crystal; space group; case; theory; result
rhombohedral Li7TaO6; R3, rhombohedral; +2.4% uniaxial deformation along [0001], cell otherwise fixed; r²SCAN50+SOC; theoretical band gap 9.42 eV
rhombohedral HfZrNbN2; R3m, rhombohedral; -; DFT (r2SCAN); "lattice parameter a 3.191 Å; unit cell dimension c 23.00 Å; density ρ 9.595 g/cc; average nearest-neighbor distance 2.236 Å"
monoclinic Rb2Pb2S3; C2/m, monoclinic; -; DFT (r2SCAN); formation energy from the elements -0.92 eV/atom
orthorhombic AgAl3; Pmmm, orthorhombic; -; HSEsol; theoretical band gap 0.00 eV